First-principles data

[ωB97M-V//ωB97X-D3(BJ)] the gas-phase dissociation TiCpMe⁺ → TiMe + Cp⁺ (remark: not checked against measurements; unsure, as CCSD(T) disagrees): energy change on dissociation at 0 K = 6.43 eV
[rev-vdW-DF2] α-Al2O3 (surface orientation (0001), no adsorbates), ordered monolayer of the amine C6H7N (R-NH2 → RNH2*, R = phenyl), 5.11 molecules per square nanometre, with 2 in the computational cell (remark: this kind of calculation missed its lab check): molecular layer thickness, taken as the vertical distance from the uncoated surface's top atom to the layer's top atom, H not counted = 5.6 angstrom
[RPBE on r2SCAN+rVV10 geometries] single Mg atom on freestanding 1H-phase WSe2 monolayer with two Se vacancies on opposite faces at nearest sites (remark: the same calculation in r2SCAN+rVV10 missed its lab check): E_bind at the most favourable binding site, free-atom reference, positive when bound = 0.29 eV, penetration transition-state energy vs. free atom = 2.54 eV, energy relative to an adatom on the pristine sheet at its deepest site = -0.34 eV, transition-state energy of through-layer migration, adatom on the pristine layer as reference = 2.49 eV
[HSE06-D3(BJ)//r2SCAN+rVV10] NiCl2 (10-14), reaction Ni* + PEt3(g) → Ni(PEt3)* at a top Ni atom (originally bonded to 5 Cl), 1.44 nm² supercell (remark: not checked against measurements): reaction energy of the ligand's uptake = -1.80 eV